Calculated properties

reaction ScCp3(g) + 3 Al(C2H5)3(g) → Al3Sc(s) + 3 CpH(g) + 9 C2H4(g) + 3 H2(g) by rev-vdW-DF2 (remark: this method missed its lab check, putting depositions too far uphill) -> electronic reaction energy 9.37 eV, reaction free energy with each gas at 1 bar (200 °C) 1.23 eV, reaction free energy with each gas at 1 bar (300 °C) -0.23 eV, reaction free energy with each gas at 1 bar (400 °C) -1.66 eV
gaseous AlBr3⁻, doublet, anion of: aluminium tribromide by ωB97X-D3(BJ) -> Al-Br distance (center to ligand) 2.355 Å, Br-Al-Br angle 107 degrees